Computed values

monolayer H-WTe2 on a polar monolayer of α-In2Se3-type Ga2S3, 1×1 on 1×1 cells, the polar layer strained to fit, as the polar layer's dipole switches from away from H-WTe2 to toward it
functional: HSE06 on r²SCAN+rVV10 geometries
remark: not checked against measurements
change in the valence band offset (H-WTe2's edge minus the polar layer's): -1.599 eV
change in the conduction band offset (H-WTe2's edge minus the polar layer's): -1.513 eV
change in the mean electrostatic potential at H-WTe2's atoms relative to the polar layer's: 1.584 V

monolayer PtSe2 on a polar monolayer of CuBiP2S6, √3×√3 on 1×1 cells, rotated by 30°, the polar layer strained to fit, as the polar layer's dipole switches from away from PtSe2 to toward it
functional: HSE06 on r²SCAN+rVV10 geometries
remark: not checked against measurements
change in the valence band offset (PtSe2's edge minus the polar layer's): -0.286 eV
change in the mean electrostatic potential at PtSe2's atoms relative to the polar layer's: 0.380 V